Calculations on Ba2Li2STeF2 (space group #99) with DFT (r2SCAN) (remark: doubtful) yield a mh* (harmonic average over directions) of 0.796 m0.